DFT results

* ferroelectric orthorhombic (Pca2_1) Hf0.5Zr0.5O2(111) sandwiched between short-circuited Ir(111) electrodes, 6 cation planes thick, ordered alloy, fcc Ir strained to fit the film, abrupt single-domain model, polarization counted from cubic fluorite, with 1/2 F added for each outermost cation at its top interface, polarized away from the top interface: PBEsol on r²SCAN+rVV10 geometries (remark: not checked against measurements; includes any change in the interface's reconstruction) energy change from the stoichiometric interface (relative to F2 at 0 K, uncorrected) -2.40 eV per F added